First-principles data

At the r2SCAN+rVV10 level, a surface Ru atom (bonded to H, 6 Al and 4 Ru; level with the adsorbate-free surface's top heavy atom; one of 2 alike) beside reacted Ru(EtCp)2 (split into C14H17Ru (on Al and Ru) and H (on Ru)) on bare RuAl(110) (coverage 1.00 per nm²) (remark: other products may be lower) shows a bond length Ru-H of 1.79 Å, a shortest bond length Ru-Al of 2.57 Å, a longest bond length Ru-Al of 2.61 Å, a shortest bond length Ru-Ru of 2.93 Å and a longest bond length Ru-Ru of 3.06 Å.